Crystal	Space group	System	Theory	Remark	Result
gas-phase reaction BCl2(NHEt) → BCl2(NH2) + C2H4	-	-	r²SCAN-D4//PBE0-D3(BJ)	not checked against measurements	ΔH_298K for the reaction 79.2 kJ/mol
gas-phase cleavage of the parent ion TiOBr⁺ into the fragment ion TiO⁺ and atomic Br	-	-	ωB97M-V//ωB97X-D3(BJ)	not checked against measurements; unsure, as CCSD(T) disagrees	energy of dissociation at 0 K 2.63 eV
Ti2Ga3 intermetallic	P4/m	r2SCAN structure	HSE06 + Boltzmann transport with a constant relaxation time	the same calculation in r2SCAN missed its lab check on Hall coefficients for a constant mean free path; the mean Hall coefficient's sign depends on the scattering that is assumed	normal Hall coefficient at 295 K (low field along a, negative for n-type conduction) 0.875 ×10⁻¹⁰ m³/C; weak-field ordinary Hall constant at 295 K for a c-axis field (positive if hole-like) -1.51 ×10⁻¹⁰ m³/C; directional mean of the ordinary Hall coefficient for ωcτ ≪ 1 at 295 K (RH < 0 for electrons) 0.080 ×10⁻¹⁰ m³/C
bare Ru(0001) vs. a-SiO2 (4.1 OH/nm²)	-	initial uptake of RuO4 after the inhibitor iodoethane (100 Pa; a full layer wherever it stays), precursor at 10 Pa	transition-state theory on rev-vdW-DF2//r²SCAN+rVV10 (no better than guessing on published processes)	this method missed its lab check on sticking probabilities; first steps on ideal surfaces, not a film's selectivity; one patch of a glass that a learned potential made; the limits are for a further step that takes 1 s or no time; the slab has a lower form; this approach missed its lab check on selectivity; uptake on Ru(0001) may be too high	lower bound on log10 of the ratio of uptake rates, Ru(0001) to SiO2, at 150 °C 12.2; lower bound on log10 of the ratio of uptake rates, Ru(0001) to SiO2, at 250 °C 10.7; lower bound on log10 of the ratio of uptake rates, Ru(0001) to SiO2, at 350 °C 9.6; upper bound of log_10(r_Ru(0001)/r_SiO2), r = uptake rate, at 150 °C 24.7; upper bound of log_10(r_Ru(0001)/r_SiO2), r = uptake rate, at 250 °C 23.1; upper bound of log_10(r_Ru(0001)/r_SiO2), r = uptake rate, at 350 °C 21.9
amorphous-phase InGaZnO4	-	O atom (bonded to 3 In; 3.29 Å from the defect) at interstitial H (charge -1; as H on metal; nearest metals In at 1.9 Å, In at 2.0 Å, Ga at 3.2 Å, Ga at 3.3 Å and Ga at 3.4 Å)	HSE06 on r²SCAN geometries	such values missed their lab check; a learned potential made the glass; usually not the lowest form at this charge; includes a lasting rearrangement of the glass	¹⁷O NMR quadrupolar coupling parameter C_Q 5.00 MHz
TiN(111) bearing a full monolayer of O on the next N sites, one third of them capped with H, vs. amorphous SiO2 at 4.1 OH/nm²	-	initial uptake of isopropoxodimethylaluminium with no inhibitor, precursor at 10 Pa	transition-state theory on r²SCAN+rVV10 (no better than guessing on published processes)	this method missed its lab check on sticking probabilities; first steps on ideal surfaces, not a film's selectivity; one patch of a glass that a learned potential made; the reference surface relaxed to a lower form; the slab has a lower form; this approach missed its lab check on selectivity; uptake on SiO2 may be too high	decades of uptake selectivity, oxidised TiN over SiO2, at 150 °C 0.0; decades of uptake selectivity, oxidised TiN over SiO2, at 250 °C 0.0; decades of uptake selectivity, oxidised TiN over SiO2, at 350 °C 0.0
single Al adatom at an A-type step on Al(111) with 50% Co in the edge row, at every other site	-	-	PBEsol	the same calculation in r2SCAN+rVV10 missed its lab check on metal adatoms; the clean slab's structure differs between functionals; the added element's arrangement is assumed; one such structure, met by chance	E_ads (free-atom reference) after it has entered or rearranged the surface -4.454 eV
fluorinated β-Ga2O3(010), with 11.6 F per nm²	-	ligand transfer F* + SnCl4 → Cl* + SnFCl3, which hands Cl to a top Ga atom (originally bonded to 3 F and 2 O), 1.37 nm² cell	transition-state theory on HSE06-D3(BJ)//r²SCAN+rVV10	r2SCAN+rVV10 missed its lab check on barriers; a higher saddle may lie on the way; a lower path may exist; the barrier may be largely the molecule's release from another site; the products lie above the transition state; the surface is metastable, as it has a lower form	log10 of the rate constant (s⁻¹) from the adsorbed state at 150 °C 5.7; log10 of the rate constant (s⁻¹) from the adsorbed state at 250 °C 7.1; log10 of the rate constant (s⁻¹) from the adsorbed state at 350 °C 8.0